crystal, space group, case, functional, remark, result
rhombohedral Zr2Mg3, R-3m, -, HSE06, -, average volume per atom 23.5 Å^3/atom
cubic SnCoMn2, F-43m, -1% (111) biaxial strain, PBEsol, doubtful; without LO-TO splitting, ω_max(Γ) 255 1/cm
orthorhombic Al5Zn3, Cmmm, -, r²SCAN, -, e-ph coupling constant 0.492; electron mean free path at 300 K 15.71 nm
WMnO4, Cmmm, -, PBEsol+DMFT, -, largest long-lived d-shell local moment in the paramagnetic state 4.482 μ_B; maximum short-time (τ = 0) d-shell moment 4.544 μ_B